| compound | case | theory | remark | largest C-N bond length inside the adsorbate [angstrom] | d(N–Si) in the adsorbate [angstrom] | largest Si-H bond length inside the adsorbate [angstrom] |
|---|---|---|---|---|---|---|
| SiH3N(CH3)2 on Si-terminated CoSi2(111) with a preadsorbed CH2CHCH2 density of 6.3 × 10¹⁴ cm⁻² | 1.12 nm² cell | rev-vdW-DF2 | the surface itself rearranges; the search may have missed a lower arrangement of the layer | 1.46 | 1.73 | 1.51 |